Calculated properties

* Zr4Pd2N in Fd-3m: DFT-r2SCAN rms displacement along one axis at 298 K (Zr) 0.074 Å, rms displacement along one axis at 298 K (Pd) 0.096 Å, rms displacement along one axis at 298 K (N) 0.073 Å
* Fe3MnO5 in Cmcm, No. 63, at 300 K: r2SCAN+U lattice thermal conductivity (a) 7.0 W/(m K), lattice thermal conductivity (b) 4.7 W/(m K), lattice thermal conductivity (c) 3.8 W/(m K)